DFT results

We ran r²SCAN on the (001) facet of RhCo$_2$ (C2/m) and found that its work function is 4.52 eV.

We ran GGA-PBEsol on the (11$\bar{2}$3) facet of hR24-WB$_3$ (R$\bar{3}$m) and found that its work function is 4.96 eV.

We ran r²SCAN on the (110) surface of Pt12Ge5 (I4/m) and found that its work function is 5.04 eV.

When a BeTcTi2(102) slab (P4/mmm) is calculated with r²SCAN, the work function is 4.47 eV.

When the (11$\bar{2}$4) facet of ZnMg$_2$ (P$\bar{3}$) is calculated with r²SCAN, the work function is 3.88 eV.

When the (001) facet of CoLaSi$_3$ (C2/m) (spin-restricted) is calculated with r²SCAN, the work function is 2.73 eV.

When the (001) surface of Cu2SeS (I-42d) is calculated with r²SCAN, the work function is 5.79 eV.

We ran r²SCAN on the (10$\bar{1}$) facet of MoHf$_2$C$_3$ (C2/m) and found that its work function is 3.53 eV.

We ran r²SCAN on the (001) surface of HfGe2 (Pmmn) and found that its work function is 5.16 eV.

We ran r²SCAN on the (001) facet of Nb$_2$SrO$_3$ (I4/mmm) and found that its work function is 1.72 eV.

When the (10$\bar{1}$0) facet of Au$_6$Co$_5$CuO$_{12}$ (P$\bar{3}$1m) is calculated with r2SCAN+U, the work function is 5.36 eV.

We ran r²SCAN on the (21$\bar{3}$1) facet of AlB2-type GdB$_2$ and found that its work function is 2.87 eV.